Calculated properties

formula	symmetry	case	theory	remark	result
CsKAg2F6 (cesium potassium silver fluoride)	I422	-	LDA (VWN)	-	density of states within about 0.4 eV of the Fermi level 0.262 states/eV per atom
Ti4VGe3 (titanium vanadium germanide)	C2/c	Mo on the vanadium site (Mo_V), substituted fraction x = 1/4	r²SCAN+rVV10	-	density of states within about 0.4 eV of the Fermi level 0.750 states/eV per atom
gamma-Nb4N3	I4/mmm	P substituting for N (site 2 of 2), 1 in 15	SOGGA	-	density of states within about 0.4 eV of the Fermi level 0.440 states/eV per atom
Rh-Co-Ni-Al compound RhCoNi4Al6	Pmm2	Zn on the Ni site (Zn_Ni) (site 4 of 4), substituted fraction x = 1/8	r²SCAN+rVV10	-	density of states within about 0.4 eV of the Fermi level 0.379 states/eV per atom; spin polarisation near the Fermi level -5.15 %; net spin moment of the cell 2.174 μB; largest spin moment on one atom 1.004 μB
Nb-Au compound NbAu2	P6/mmm	Ge on the Nb site (Ge_Nb), substituted fraction x = 1/9	r²SCAN+D3(BJ)-ATM	-	density of states within about 0.4 eV of the Fermi level 0.452 states/eV per atom
Zr6RuS (zirconium ruthenium sulfide)	P-1	-	r2SCAN	-	density of states within about 0.4 eV of the Fermi level 0.677 states/eV per atom
ScV3B8 (scandium vanadium boride)	P6/mmm	neutral vanadium-on-Sc antisite defect, 48-atom simulation cell	r2SCAN	-	density of states within about 0.4 eV of the Fermi level 0.351 states/eV per atom
Mg2Cu3Zn	P63/mmc	-	HSE06	-	density of states within about 0.4 eV of the Fermi level 0.293 states/eV per atom
Pt-Pd-Ni compound PtPdNi3	C2/m	-	PBEsol	-	density of states within about 0.4 eV of the Fermi level 1.480 states/eV per atom; spin polarisation near the Fermi level -52.83 %; largest spin moment on one atom 0.801 μB
inverse perovskite Sc3InN	-	Pd on the In site (Pd_In), 14.3% Pd doping	r2SCAN	-	density of states within about 0.4 eV of the Fermi level 0.416 states/eV per atom
V-Mn-Ru compound V2Mn3Ru3	R3m	-	r2SCAN	doubtful	density of states within about 0.4 eV of the Fermi level 0.838 states/eV per atom; spin polarisation near the Fermi level 8.16 %; largest spin moment on one atom 3.760 μB
Mg2La2Bi2O (magnesium lanthanum bismuth oxide)	I4/mmm	-	PBEsol	-	density of states within about 0.4 eV of the Fermi level 0.469 states/eV per atom
Ba-Ca-Pt-Al compound BaCaPtAl	R3m	Au on the Pt site (Au_Pt), 25% Au doping	r2SCAN	-	density of states within about 0.4 eV of the Fermi level 0.877 states/eV per atom
Mg-Sc compound Mg15Sc	P-6m2	Zn on the Mg site (Zn_Mg) (site 3 of 5), substituted fraction x = 1/45	PBEsol	-	density of states within about 0.4 eV of the Fermi level 0.494 states/eV per atom
Magnéli phase Ti6O11	P-1	-	HSE06	-	density of states within about 0.4 eV of the Fermi level 0.101 states/eV per atom; spin polarisation near the Fermi level 73.42 %; largest spin moment on one atom 0.473 μB
Ca2CuO3	Immm	Se substituting for Cu, 1 in 5	HSE06	-	density of states within about 0.4 eV of the Fermi level 0.064 states/eV per atom
bcc iron	Im-3m	substitutional Al (Al_Fe), substituted fraction x = 1/32	LDA	-	density of states within about 0.4 eV of the Fermi level 1.008 states/eV per atom; spin polarisation near the Fermi level 25.81 %; net spin moment of the cell 62.86 μB; largest spin moment on one atom 2.079 μB
B2 VRu	Pm-3m	Al on the vanadium site (Al_V), substituted fraction x = 1/16	HSEsol	doubtful	density of states within about 0.4 eV of the Fermi level 0.896 states/eV per atom
V-Mo-Ir compound V14MoIr	P4/mmm	neutral vanadium monovacancy (v_V) (site 3 of 5), 32-atom simulation cell	HISS	-	density of states within about 0.4 eV of the Fermi level 0.852 states/eV per atom
Ta3Nb5As3P5	P1	S on the P site (S_P) (next to 6 Nb), substituted fraction x = 1/10	PBEsol	-	density of states within about 0.4 eV of the Fermi level 0.271 states/eV per atom
Zr-Pd-Bi compound ZrPd6Bi	P4/mmm	neutral Bi-on-Zr antisite defect (Bi_Zr), 32-atom simulation cell	PBEsol	-	density of states within about 0.4 eV of the Fermi level 0.446 states/eV per atom
Mg-Zr compound Mg3Zr2	R-3m	Cd on the Mg site (Cd_Mg) (next to 9 Mg and 3 Zr), 8.33% Cd doping	HSE06	-	density of states within about 0.4 eV of the Fermi level 0.525 states/eV per atom
Nb4AsP3	Cm	neutral As-on-P antisite (site 5 of 6), 32-atom cell	HSE03	-	density of states within about 0.4 eV of the Fermi level 0.179 states/eV per atom
PdTe2	P-3m1	-	TM	-	density of states within about 0.4 eV of the Fermi level 0.462 states/eV per atom